Calculations on the point defect In_Cd (site 7 of 8) in ordered CdS0.125Se0.875 (No. 156) (1/24 substitution) with HSE06 (remark: doubtful: it includes the strain energy of another functional's geometry) yield a substitution energy of 1.08 eV.
With PET-OMat-S+D3(BJ) (machine-learned potential), we obtain for ordered ZrI2.5Cl0.5 (No. 38) a bulk modulus of 14 GPa.
With r²SCAN+SOC, we obtain for Al substituting for B in BaAg2BSe4 (I-42m) (1 in 4) a density of states within about 0.4 eV of the Fermi level of 0.339 states/eV per atom.
With HSE06+D3(BJ), we obtain for the neutral point defect V_S (site 2 of 3) in Hf2Zr2S3Se5 (No. 1) (48-atom simulation cell, with respect to the elemental phases) (remark: doubtful: it includes the strain energy of another functional's geometry) a formation energy of 4.24 eV.
With PBEsol, we obtain for Fe5Co3Pd2(101) (No. 123) (8.1 Å thick layer) (remark: doubtful: the result may have an error that comes from the set-up or the analysis) a largest spin moment on one atom of 3.115 μB.
With r2SCAN, we obtain for RuIrPd(11-20) (No. 156) (8.1 Å thick layer) a density of states within about 0.2 eV of the Fermi level of 1.224 states/eV per atom.
With r2SCAN, we obtain for RhIn3 (Pnma) a density of states within about 0.4 eV of the Fermi level of 0.397 states/eV per atom.
Calculations on CrWCN (No. 156) with MACE-MPA-0 (machine-learned potential) yield an elastic constant C44 of 90.54 GPa, a Poisson's ratio (Hill average) of 0.329, a longitudinal speed of sound in a polycrystal of 6.049 km/s, a transverse speed of sound in a polycrystal of 3.053 km/s and an elastic Debye temperature of 485.5 K.